First-principles data

Crystal; Symmetry; System; Theory; Remark; Electron affinity [eV]
Ga3Al2NP4(010) surface; Cm, No. 8; 7.5 Å slab; rMS-RPBEl; -; 3.79
CdHg2Te3; Cc; (010) surface, 20.7 Å film; HISS; -; 4.39
SnZnS2; Cm; sheet, 2 layers; rev-vdW-DF2; doubtful; 4.38
RaAgPoF(100) surface; P4/nmm, No. 129; 7.0 Å slab; GGA-PBEsol; -; 2.54